| Crystal | Symmetry | Method | Volume per atom [Å³/atom] |
|---|---|---|---|
| trigonal thallium zirconium fluoride Tl2ZrF6 | P-3m1, trigonal | GGA-PBEsol | 17.1 |
| tetragonal copper titanium telluride Cu4TiTe4 | I-42m, tetragonal | GGA-PBEsol | 22.9 |
| monoclinic AsBr2Mg2SbTe4 | Cm, monoclinic | r²SCAN | 31.5 |
| IrRhAu4Zn10 | Cmmm | PET-OMAD-S (machine-learned potential) | 14.3 |
| tetragonal ordered Pt3Ga0.5Al0.5 | P4/mmm, tetragonal | GGA-PBEsol | 14.6 |
| orthorhombic barium magnesium sulfide BaMg2S3 | Immm, orthorhombic | GGA-PBEsol | 22.5 |
| LiAuHg4In2S8 | Pm | MACE-MPA-0 (machine-learned potential) | 26.0 |
| monoclinic strontium calcium selenide SrCa5Se6 | C2/m, monoclinic | HSE | 27.0 |